Calculated properties

At the DFT-PBE level, a ruthenium-on-gallium substitution in gallium phosphide (P3m1, no. 156) (1 in 18) (remark: doubtful) shows a substitutional energy of 1.6 eV.